Simulation summary

Within r2SCAN-D4//ωB97X-D3(BJ), the gas-phase dissociative ionization e⁻ + WOCl4(SMe2) → WOCl4⁺ + Me2S + 2 e⁻ (remark: not checked against measurements) is found to have a thermochemical threshold at 0 K of 10.89 eV.